Computed values

r2SCAN+rVV10 gives Rb₃CuS₂ [R3̄c, rhombohedral] a mean electron mass of 0.44 m_e. DFT-r2SCAN gives SrTa₂O₆ [P3̄1m, trigonal] a mean electron mass of 2.40 m_e. DFT-r2SCAN predicts that Pa₂PuO₇ [R3̄m, rhombohedral] has a mean electron mass of 7.00 m_e. r2SCAN+rVV10 gives C₁₂H₁₈O₂S [C2, monoclinic] a mean electron mass of 3.90 m_e. r2SCAN+rVV10 predicts that C4H6N2O7SSr [P-1] has a mean electron mass of 37.00 m_e. DFT-r2SCAN gives Tl₂Pd₃(P₂O₇)₂ [Imma, orthorhombic] a mean electron mass of 1.90 m_e. DFT-r2SCAN gives Mg₂InTaN₄ [I4̄2m, tetragonal] a mean electron mass of 0.73 m_e. r2SCAN+U predicts that UPuCl₆ [R3̄, rhombohedral] has a mean electron mass of 8.40 m_e. r2SCAN+rVV10 predicts that K₂LiAsBr₆ [R3̄, rhombohedral] has a mean electron mass of 0.72 m_e. r2SCAN+rVV10 predicts that SbNS₂F₆ [C2/m, monoclinic] has a mean electron mass of 3.30 m_e. r2SCAN+U predicts that Li₂CdMnF₆ [R3, rhombohedral] has a mean electron mass of 0.57 m_e. r2SCAN+U gives Sr₂Fe₂O₅ [Pbam, orthorhombic] a mean electron mass of 5.80 m_e. r2SCAN+rVV10 gives Cs₂Ag₂MgBr₆ [R3̄m, rhombohedral] a mean electron mass of 0.29 m_e. r2SCAN+rVV10 predicts that Cs₂Zn₃SiAs₄ [C222, orthorhombic] has a mean electron mass of 0.26 m_e. r2SCAN+rVV10 gives Cs₂AsH [Cmcm, orthorhombic] a mean electron mass of 0.34 m_e. r2SCAN+rVV10 predicts that RbPdI₂Br₆ [P1, triclinic] has a mean electron mass of 1.50 m_e. DFT-r2SCAN predicts that Na₂ScReO₆ [R3̄, rhombohedral] has a mean electron mass of 0.66 m_e. DFT-r2SCAN predicts that Mg₂(BO₃)F [R3̄c, rhombohedral] has a mean electron mass of 0.62 m_e. DFT-r2SCAN gives AgAlSi₂O₆ [C2/c, monoclinic] a mean electron mass of 0.62 m_e. DFT-r2SCAN predicts that CdCoIO6 [P312] has a mean electron mass of 0.48 m_e. DFT-r2SCAN gives Ag2PHSe4 [P1] a mean electron mass of 0.31 m_e. DFT-r2SCAN predicts that Ba2Ag5BiS6 [C2/m] has a mean electron mass of 0.64 m_e. r2SCAN+rVV10 gives C₂H₆MnO₆P₂ [P1̄, triclinic] a mean electron mass of 10.00 m_e. r2SCAN+rVV10 predicts that Cs₂CeGdS₄ [P3̄m1, trigonal] has a mean electron mass of 0.64 m_e.